Simulation summary

Q: What does r²SCAN+rVV10 give for a surface N atom (bonded to 5 Ti, and to Ru of the adsorbate; 0.1 Å below the adsorbate-free surface's top heavy atom) beside intact adsorbed (benzene)(1,3-cyclohexadiene)ruthenium on bare TiN (100) substrate (coverage 0.86 per nm²) (remark: partly dissociated, with a bond stretched by over 18%)?
A: The smallest bond length d(N–Ti) is 2.05 Å, the N-Ti bond length (max) is 2.15 Å and the N–Ru bond length to the adsorbate is 2.07 Å.